[ωB97X-D3(BJ)] gaseous MoF5(SMe)⁻, doublet, anion of: pentafluoro(methanethiolato)molybdenum: distance from the Mo centre to the nearest ligand F atom = 1.877 Å, maximum centre-to-ligand Mo–F distance = 1.925 Å, internuclear separation R(Mo–S) = 2.349 Å, smallest angle subtended at molybdenum by two bonded fluorine atoms = 89 deg, ∠(F–Mo–F)_max = 178 deg, smallest F–Mo–S valence angle = 90 deg
[ωB97X-D3(BJ)] gaseous MoF4(NH2)⁻, triplet, anion of: amidotetrafluoromolybdenum: distance from the Mo centre to the nearest ligand F atom = 1.897 Å, maximum centre-to-ligand Mo–F distance = 1.994 Å, internuclear separation R(Mo–N) = 1.912 Å, smallest angle subtended at molybdenum by two bonded fluorine atoms = 91 deg, ∠(F–Mo–F)_max = 177 deg, smallest F–Mo–N valence angle = 89 deg
[ωB97X-D3(BJ)] gaseous MoF2(OH)⁺, triplet, cation of: difluoro(hydroxo)molybdenum: distance from the Mo centre to the nearest ligand F atom = 1.793 Å, maximum centre-to-ligand Mo–F distance = 1.800 Å, internuclear separation R(Mo–O) = 1.759 Å, angle F-Mo-F = 110 deg, smallest F–Mo–O valence angle = 118 deg, ∠(F–Mo–O)_max = 132 deg
[ωB97X-D3(BJ)] gaseous MoF4Cl⁻, triplet, anion of: chlorotetrafluoromolybdenum: distance from the Mo centre to the nearest ligand F atom = 1.865 Å, maximum centre-to-ligand Mo–F distance = 1.961 Å, internuclear separation R(Mo–Cl) = 2.414 Å, smallest Cl–Mo–F valence angle = 91 deg, ∠(Cl–Mo–F)_max = 180 deg, smallest angle subtended at molybdenum by two bonded fluorine atoms = 89 deg
[ωB97X-D3(BJ)] gaseous MoF3(NH2)⁺, doublet, cation of: amidotrifluoromolybdenum: distance from the Mo centre to the nearest ligand F atom = 1.788 Å, maximum centre-to-ligand Mo–F distance = 1.794 Å, internuclear separation R(Mo–N) = 1.832 Å, smallest angle subtended at molybdenum by two bonded fluorine atoms = 111 deg, ∠(F–Mo–F)_max = 122 deg, smallest F–Mo–N valence angle = 101 deg
[PBE0-D3(BJ)] gaseous MoF5I: shortest Mo-F distance, centre to ligand = 1.825 Å, longest Mo-F bond length, centre to ligand = 1.836 Å, Mo-I bond distance, center to ligand = 2.618 Å, q_IAO of the central Mo = 2.08 e, Bader partial charge on the Mo centre = 3.01 e